## the reaction CH3NH* → CH3* + NH* on Ru(10-11)
optB88-vdW//rev-vdW-DF2 results
remark: the same calculation in rev-vdW-DF2 missed its lab check
activation energy from the adsorbed reactant: 1.28 eV

## CH3CHC* dissociation to CH2CHC* + H* at the (110) surface of molybdenum
rev-vdW-DF2 results
remark: this method missed its lab check
activation energy from the adsorbed reactant: 0.34 eV